First-principles data

Crystal; Space group; Method; Heat of formation [eV atom⁻¹]
BaAl3Si; #123; DFT-r2SCAN; -0.27
Ag5In5Sn2(SO4)12; #10; DFT-HSE06; -1.34